First-principles data

compound & space group & case & method & remark & result \\
\hline
Bi23TcTe24Se24 & Cm & - & r²SCAN+rVV10 & - & total magnetic moment per atom 0.0 Bohr magnetons per atom \\
Sc$_3$InS$_6$ & #15 & - & r²SCAN & - & compression modulus 59 GPa \\
SnNbO$_4$ & #8 & - & HSE06 & - & calculated band gap E$_g$ 1.9 eV \\
Ca$_3$In$_2$O$_6$ & #55 & - & r²SCAN & - & total magnetic moment per atom 0.0 Bohr magnetons per atom \\
CdZn2S3 & Cmc21 & - & r²SCAN & - & volumetric mass density 4.40 g/cm^3; energy relative to competing phases 5 meV atom⁻¹; atomisation energy per atom 3.07 eV/atom \\
Nb$_{15}$SnC$_8$ & #8 & dilute Sn solute & r²SCAN & - & dopant solution energy 2.28 eV; dopant solution energy at the solubility limit 2.48 eV; dopant relaxation volume 2.5 Å3; solute-vacancy binding energy 1.64 eV \\
YScSb & P4/nmm & - & r²SCAN & the magnetic order is undecided & total magnetic moment per atom 0.1 Bohr magnetons per atom \\
Na2AuSb & Cmcm & - & r²SCAN+rVV10 & - & volumetric mass density 6.03 g/cm^3; energy relative to competing phases -45 meV atom⁻¹; atomisation energy per atom 2.73 eV/atom \\